Within a collision-limit estimate on PBE0-D3(BJ), the gas-phase reaction V(O)Me3 → V(O)Me2 + Me (remark: not checked against measurements) is found to have a log10(k∞,max/s⁻¹) at 200 °C of -6.9, a log10(k∞,max/s⁻¹) at 300 °C of -2.5 and a log10(k∞,max/s⁻¹) at 400 °C of 0.6. the gas-phase reaction Ni(MeCp)(allyl) → Ni(allyl) + MeCp was studied in a collision-limit estimate on ωB97M-V//PBE0-D3(BJ) (remark: not checked against measurements; unsure, as CCSD(T) disagrees), where its log10(k∞,max/s⁻¹) at 200 °C equals -19.2, its log10(k∞,max/s⁻¹) at 300 °C equals -12.3 and its log10(k∞,max/s⁻¹) at 400 °C equals -7.4. Within a collision-limit estimate on ωB97M(2)//PBE0-D3(BJ), the gas-phase reaction P(nPr)3 → P(nPr)2 + nPr (remark: not checked against measurements) is found to have a log10(k∞,max/s⁻¹) at 200 °C of -12.9, a log10(k∞,max/s⁻¹) at 300 °C of -7.0 and a log10(k∞,max/s⁻¹) at 400 °C of -2.9. Within a collision-limit estimate on PBE0-D3(BJ), the gas-phase reaction AlMe2(NCO) → AlMe2 + NCO (remark: not checked against measurements) is found to have a log10(k∞,max/s⁻¹) at 200 °C of -38.6, a log10(k∞,max/s⁻¹) at 300 °C of -28.7 and a log10(k∞,max/s⁻¹) at 400 °C of -21.7. Within a collision-limit estimate on r2SCAN-D4//PBE0-D3(BJ), the gas-phase reaction GaHI2 → GaHI + I (remark: not checked against measurements) is found to have a log10(k∞,max/s⁻¹) at 200 °C of -14.8, a log10(k∞,max/s⁻¹) at 300 °C of -9.3 and a log10(k∞,max/s⁻¹) at 400 °C of -5.4. the gas-phase reaction BeCl2 → BeCl + Cl was studied in a collision-limit estimate on ωB97M-V//PBE0-D3(BJ) (remark: not checked against measurements), where its log10(k∞,max/s⁻¹) at 200 °C equals -44.0, its log10(k∞,max/s⁻¹) at 300 °C equals -33.5 and its log10(k∞,max/s⁻¹) at 400 °C equals -26.0. Within a collision-limit estimate on r2SCAN-D4//PBE0-D3(BJ), the gas-phase reaction Ag(NEtMe) → Ag + NEtMe (remark: not checked against measurements) is found to have a log10(k∞,max/s⁻¹) at 200 °C of 3.6, a log10(k∞,max/s⁻¹) at 300 °C of 5.8 and a log10(k∞,max/s⁻¹) at 400 °C of 7.3. the gas-phase reaction [InH2Et]2 → 2 InH2Et was studied in a collision-limit estimate on PBE0-D3(BJ) (remark: not checked against measurements), where its log10(k∞,max/s⁻¹) at 200 °C equals 7.9, its log10(k∞,max/s⁻¹) at 300 °C equals 10.0 and its log10(k∞,max/s⁻¹) at 400 °C equals 11.4. the gas-phase reaction W(OiPr)6 → W(OiPr)5 + OiPr was studied in a collision-limit estimate on r2SCAN-D4//PBE0-D3(BJ) (remark: not checked against measurements), where its log10(k∞,max/s⁻¹) at 200 °C equals -15.0, its log10(k∞,max/s⁻¹) at 300 °C equals -8.5 and its log10(k∞,max/s⁻¹) at 400 °C equals -4.0. Within a collision-limit estimate on r2SCAN-D4//PBE0-D3(BJ), the gas-phase reaction MoO(NEtMe)4 → MoO(NEtMe)3 + NEtMe (remark: not checked against measurements) is found to have a log10(k∞,max/s⁻¹) at 200 °C of 4.5, a log10(k∞,max/s⁻¹) at 300 °C of 7.5 and a log10(k∞,max/s⁻¹) at 400 °C of 9.5. Within a collision-limit estimate on ωB97M-V//PBE0-D3(BJ), the gas-phase reaction AuMe(PEt3) → AuMe + PEt3 (remark: not checked against measurements) is found to have a log10(k∞,max/s⁻¹) at 200 °C of -4.1, a log10(k∞,max/s⁻¹) at 300 °C of -0.3 and a log10(k∞,max/s⁻¹) at 400 °C of 2.4. the gas-phase reaction SeCl(SMe) → SeCl + SMe was studied in a collision-limit estimate on ωB97M(2)//PBE0-D3(BJ) (remark: not checked against measurements), where its log10(k∞,max/s⁻¹) at 200 °C equals -9.2, its log10(k∞,max/s⁻¹) at 300 °C equals -4.6 and its log10(k∞,max/s⁻¹) at 400 °C equals -1.4. Within a collision-limit estimate on ωB97M(2)//PBE0-D3(BJ), the gas-phase reaction FeF2 → FeF + F (remark: not checked against measurements; a ground state's spin is unsure) is found to have a log10(k∞,max/s⁻¹) at 200 °C of -43.9, a log10(k∞,max/s⁻¹) at 300 °C of -33.3 and a log10(k∞,max/s⁻¹) at 400 °C of -25.9. the gas-phase reaction Nb(NtBu)(OEt)3 → Nb(NtBu)(OEt)2 + OEt was studied in a collision-limit estimate on ωB97M-V//PBE0-D3(BJ) (remark: not checked against measurements), where its log10(k∞,max/s⁻¹) at 200 °C equals -27.4, its log10(k∞,max/s⁻¹) at 300 °C equals -19.0 and its log10(k∞,max/s⁻¹) at 400 °C equals -13.0. the gas-phase reaction HfCp2Me2 → HfCp2Me + Me was studied in a collision-limit estimate on r2SCAN-D4//PBE0-D3(BJ) (remark: not checked against measurements), where its log10(k∞,max/s⁻¹) at 200 °C equals -9.7, its log10(k∞,max/s⁻¹) at 300 °C equals -4.8 and its log10(k∞,max/s⁻¹) at 400 °C equals -1.3. the gas-phase reaction LaF2 → LaF + F was studied in a collision-limit estimate on ωB97M(2)//PBE0-D3(BJ) (remark: not checked against measurements), where its log10(k∞,max/s⁻¹) at 200 °C equals -55.3, its log10(k∞,max/s⁻¹) at 300 °C equals -43.0 and its log10(k∞,max/s⁻¹) at 400 °C equals -34.3. Within a collision-limit estimate on ωB97M-V//PBE0-D3(BJ), the gas-phase reaction SnF4(AsH3) → SnF4 + AsH3 (remark: not checked against measurements) is found to have a log10(k∞,max/s⁻¹) at 200 °C of 12.2 and a log10(k∞,max/s⁻¹) at 300 °C of 13.0. Within a collision-limit estimate on PBE0-D3(BJ), the gas-phase reaction [Y(NHMe)3]2 → 2 Y(NHMe)3 (remark: not checked against measurements) is found to have a log10(k∞,max/s⁻¹) at 200 °C of -7.9, a log10(k∞,max/s⁻¹) at 300 °C of -3.1 and a log10(k∞,max/s⁻¹) at 400 °C of 0.3. the gas-phase reaction P(vinyl)3 → P(vinyl)2 + vinyl was studied in a collision-limit estimate on CCSD(T)//PBE0-D3(BJ) (remark: not checked against measurements), where its log10(k∞,max/s⁻¹) at 200 °C equals -14.6, its log10(k∞,max/s⁻¹) at 300 °C equals -8.7 and its log10(k∞,max/s⁻¹) at 400 °C equals -4.5. the gas-phase reaction GaMe2(acac) → GaMe(acac) + Me (acac: acetylacetonato) was studied in a collision-limit estimate on r2SCAN-D4//PBE0-D3(BJ) (remark: not checked against measurements), where its log10(k∞,max/s⁻¹) at 200 °C equals -15.0, its log10(k∞,max/s⁻¹) at 300 °C equals -9.2 and its log10(k∞,max/s⁻¹) at 400 °C equals -5.0. the gas-phase reaction Mo(PF3)4 → Mo(PF3)3 + PF3 was studied in a collision-limit estimate on PBE0-D3(BJ) (remark: not checked against measurements), where its log10(k∞,max/s⁻¹) at 200 °C equals 1.8, its log10(k∞,max/s⁻¹) at 300 °C equals 4.8 and its log10(k∞,max/s⁻¹) at 400 °C equals 6.8. Within a collision-limit estimate on CCSD(T)//PBE0-D3(BJ), the gas-phase reaction YPh3 → YPh2 + Ph (remark: not checked against measurements) is found to have a log10(k∞,max/s⁻¹) at 200 °C of -18.3, a log10(k∞,max/s⁻¹) at 300 °C of -11.7 and a log10(k∞,max/s⁻¹) at 400 °C of -7.1. Within a collision-limit estimate on ωB97M(2)//PBE0-D3(BJ), the gas-phase reaction AlBr3(NH2Me) → AlBr3 + MeNH2 (remark: not checked against measurements) is found to have a log10(k∞,max/s⁻¹) at 200 °C of -0.6, a log10(k∞,max/s⁻¹) at 300 °C of 2.7 and a log10(k∞,max/s⁻¹) at 400 °C of 5.0. the gas-phase reaction ZrCl3(OtBu) → ZrCl3 + OtBu was studied in a collision-limit estimate on ωB97M-V//PBE0-D3(BJ) (remark: not checked against measurements), where its log10(k∞,max/s⁻¹) at 200 °C equals -35.8, its log10(k∞,max/s⁻¹) at 300 °C equals -26.2 and its log10(k∞,max/s⁻¹) at 400 °C equals -19.5. Within a collision-limit estimate on PBE0-D3(BJ), the gas-phase reaction Cr(triaz)3 → Cr(triaz)2 + triaz (triaz: 1,3-diisopropyltriazenido) (remark: not checked against measurements) is found to have a log10(k∞,max/s⁻¹) at 200 °C of -5.6, a log10(k∞,max/s⁻¹) at 300 °C of -0.7 and a log10(k∞,max/s⁻¹) at 400 °C of 2.8. Within a collision-limit estimate on ωB97M(2)//PBE0-D3(BJ), the gas-phase reaction TeHPh → TeH + Ph (remark: not checked against measurements; spin-orbit coupling is treated only roughly) is found to have a log10(k∞,max/s⁻¹) at 200 °C of -12.7, a log10(k∞,max/s⁻¹) at 300 °C of -7.5 and a log10(k∞,max/s⁻¹) at 400 °C of -3.8. the gas-phase reaction ZrCl(NH2)3 → ZrCl(NH2)2 + NH2 was studied in a collision-limit estimate on CCSD(T)//PBE0-D3(BJ) (remark: not checked against measurements), where its log10(k∞,max/s⁻¹) at 200 °C equals -27.4, its log10(k∞,max/s⁻¹) at 300 °C equals -19.5 and its log10(k∞,max/s⁻¹) at 400 °C equals -13.9. the gas-phase reaction WCl4(OH)2 → WCl4(OH) + OH was studied in a collision-limit estimate on PBE0-D3(BJ) (remark: not checked against measurements), where its log10(k∞,max/s⁻¹) at 200 °C equals -12.4, its log10(k∞,max/s⁻¹) at 300 °C equals -7.0 and its log10(k∞,max/s⁻¹) at 400 °C equals -3.2. Within a collision-limit estimate on r2SCAN-D4//PBE0-D3(BJ), the gas-phase reaction [LaCl3]2 → 2 LaCl3 (remark: not checked against measurements) is found to have a log10(k∞,max/s⁻¹) at 200 °C of -1.2, a log10(k∞,max/s⁻¹) at 300 °C of 2.4 and a log10(k∞,max/s⁻¹) at 400 °C of 4.9. the gas-phase reaction Zr(OMe)4 → Zr(OMe)3 + OMe was studied in a collision-limit estimate on CCSD(T)//PBE0-D3(BJ) (remark: not checked against measurements), where its log10(k∞,max/s⁻¹) at 200 °C equals -32.2, its log10(k∞,max/s⁻¹) at 300 °C equals -23.0 and its log10(k∞,max/s⁻¹) at 400 °C equals -16.5. the gas-phase reaction GaCl2(dmae) → GaCl2 + dmae (dmae: 2-dimethylaminoethoxo) was studied in a collision-limit estimate on r2SCAN-D4//PBE0-D3(BJ) (remark: not checked against measurements), where its log10(k∞,max/s⁻¹) at 200 °C equals -25.7, its log10(k∞,max/s⁻¹) at 300 °C equals -17.6 and its log10(k∞,max/s⁻¹) at 400 °C equals -11.9. the gas-phase reaction TiCl(OMe)3 → Ti(OMe)3 + Cl was studied in a collision-limit estimate on PBE0-D3(BJ) (remark: not checked against measurements), where its log10(k∞,max/s⁻¹) at 200 °C equals -26.9, its log10(k∞,max/s⁻¹) at 300 °C equals -18.9 and its log10(k∞,max/s⁻¹) at 400 °C equals -13.3.